DFT results

Crystal; Space group; System; Theory; Surface energy σ [J/m²]
(001)-oriented Ag2 Pd1 surface; No. 139; 5.9 Å film; WC; 1.3